DFT results

amorphous SiO2 with 4.1×10¹⁴ OH/cm², reaction O-H* + RuO4 → O-RuO3(OH)* at a full inhibitor layer of trimethoxy(propyl)silane (bound by Si(nPr)(OMe)3 + H* → SiC5H13O2* + CH4O; 2.8 per nm²), slab cell with a surface area of 1.45 nm²; optB88-vdW//r²SCAN+rVV10 (remark: not checked against measurements; an unconfirmed saddle; one patch of a glass that a learned potential made; the slab has a lower form); ΔE‡ relative to the separated reactants 1.51 eV; activation energy Ea referenced to the adsorbed state 1.95 eV; inhibitor-induced shift in transition-state energy (inhibited minus uninhibited surface, each at its best site) 0.98 eV